PET-OMat-S (machine-learned potential) run on VCs3O2S2 [Imm2] finished: shear modulus (Hill average) = 5.73 GPa, Young's modulus (Hill average) = 14.73 GPa, Poisson's ratio (Hill average) = 0.285, longitudinal speed of sound in a polycrystal = 2.457 km/s, transverse speed of sound in a polycrystal = 1.347 km/s, elastic Debye temperature = 135.6 K
MACE-MPA-0 (machine-learned potential) run on Al2Ti6O [P-3m1] (remark: doubtful: the cell is unstable against strain in DFT) finished: shear modulus (Hill average) = 72.36 GPa, Young's modulus (Hill average) = 187.9 GPa, elastic constant C11 = 239.6 GPa, elastic constant C12 = 123.9 GPa, elastic constant C13 = 95.99 GPa, elastic constant C33 = 286.7 GPa
PET-MAD-S 1.6 (machine-learned potential) run on V2Nb2Ta [Cm] finished: shear modulus (Hill average) = 29.05 GPa, Young's modulus (Hill average) = 81.62 GPa, highest zone-centre vibration of the computed cell = 209.8 cm⁻¹, energy of mixing from TaNb4 and TaV4 in the I4/m structure = 29.39 meV/atom, Poisson's ratio (Hill average) = 0.405, longitudinal speed of sound in a polycrystal = 4.382 km/s
PET-OMat-S (machine-learned potential) run on MgPb2Br5Cl [Cm] finished: shear modulus (Hill average) = 4.39 GPa, Young's modulus (Hill average) = 10.79 GPa, Poisson's ratio (Hill average) = 0.227, longitudinal speed of sound in a polycrystal = 1.613 km/s, transverse speed of sound in a polycrystal = 0.958 km/s, elastic Debye temperature = 97.82 K
HSE06 hybrid DFT run on CuLiC2 [P4/mmm] finished: shear modulus (Hill average) = 24.71 GPa, Young's modulus (Hill average) = 63.96 GPa, elastic constant C11 = 63.34 GPa, elastic constant C12 = 3.83 GPa, elastic constant C13 = 2.13 GPa, elastic constant C33 = 504.2 GPa
PET-OMat-S (machine-learned potential) run on Nb4CN3 [Cmm2] finished: shear modulus (Hill average) = 196.8 GPa, Young's modulus (Hill average) = 483.9 GPa, Poisson's ratio (Hill average) = 0.229, longitudinal speed of sound in a polycrystal = 8.450 km/s, transverse speed of sound in a polycrystal = 5.008 km/s, elastic Debye temperature = 736.8 K
PET-OMAD-S (machine-learned potential) run on ZnW4GeC2 [P-6m2] finished: shear modulus (Hill average) = 89.30 GPa, Young's modulus (Hill average) = 234.3 GPa, elastic constant C11 = 308.1 GPa, elastic constant C12 = 135.8 GPa, elastic constant C13 = 172.6 GPa, elastic constant C33 = 289.0 GPa
GGA-PBEsol run on GaAuTi4C2 [P-6m2] finished: shear modulus (Hill average) = 88.68 GPa, Young's modulus (Hill average) = 225.1 GPa, elastic constant C11 = 292.3 GPa, elastic constant C12 = 115.6 GPa, elastic constant C13 = 85.58 GPa, elastic constant C33 = 306.7 GPa
PET-MAD-S 1.6 (machine-learned potential) run on ZnCuTiMg [F-43m] finished: shear modulus (Hill average) = 48.57 GPa, Young's modulus (Hill average) = 125.3 GPa, elastic constant C11 = 137.3 GPa, elastic constant C12 = 80.86 GPa, elastic constant C44 = 69.82 GPa, Poisson's ratio (Hill average) = 0.290
PET-OMat-S (machine-learned potential) run on Ca2N2H [C2/c] finished: shear modulus (Hill average) = 28.73 GPa, Young's modulus (Hill average) = 73.06 GPa, Poisson's ratio (Hill average) = 0.271, longitudinal speed of sound in a polycrystal = 6.155 km/s, transverse speed of sound in a polycrystal = 3.449 km/s, elastic Debye temperature = 463.3 K
GGA-PBEsol run on NaHfZrN3 [C2/m] finished: shear modulus (Hill average) = 89.26 GPa, Young's modulus (Hill average) = 221.0 GPa, highest zone-centre vibration of the computed cell = 664.3 cm⁻¹, energy of mixing from NaHf2N3 and NaZr2N3 in the P-3m1 structure = 0.912 meV/atom, Poisson's ratio (Hill average) = 0.238, longitudinal speed of sound in a polycrystal = 5.937 km/s
PET-MAD-S 1.6 (machine-learned potential) run on Ga3B2As4Sb [Cm] finished: shear modulus (Hill average) = 57.13 GPa, Young's modulus (Hill average) = 138.6 GPa, Poisson's ratio (Hill average) = 0.213, Vickers hardness (empirical estimate) = 8.627 GPa, longitudinal speed of sound in a polycrystal = 5.338 km/s, transverse speed of sound in a polycrystal = 3.224 km/s